First-principles data

Ta3Au2 (I4/mmm) by GGA-PBEsol (remark: without LO-TO splitting) -> maximum zone-center phonon frequency (no LO-TO splitting) 183 cm-1
Al₃PtRhRu (#38) by PET-OMAD-S (machine-learned potential) (remark: without LO-TO splitting) -> maximum zone-center phonon frequency (no LO-TO splitting) 343 cm-1
HgZnCaF₆ (#44) by r²SCAN (remark: without LO-TO splitting) -> maximum zone-center phonon frequency (no LO-TO splitting) 412 cm-1
VPt5 (Cmmm) by GGA-PBEsol (remark: without LO-TO splitting) -> maximum zone-center phonon frequency (no LO-TO splitting) 220 cm-1